DFT results

the study of a defect (r2SCAN, against HSE06's band edges) gives a Li interstitial defect (Li_{i}) in GaMg2SbN4 [Pmn2_1] a defect formation energy at mid-gap under the most favorable growth conditions of 0.48 eV and an interstitial formation energy at mid-gap (elemental reference) of -0.52 eV. the study of a defect (r2SCAN, along one configuration coordinate) gives a Ga-on-P substitution (Ga_{P}) in β-cadmium diphosphide a defect emission linewidth (FWHM) at T = 300 K of 0.23 eV and a Huang-Rhys factor of the defect of 9.1. r²SCAN predicts that PdBa2O4 [Pbam] has a calculated density of 6.56 g/cm^3 and a cohesive energy (E_coh) of 4.62 eV atom⁻¹. r²SCAN predicts that Hg3Mg3Sc2 [R3m] has a calculated bandgap of 0.00 eV.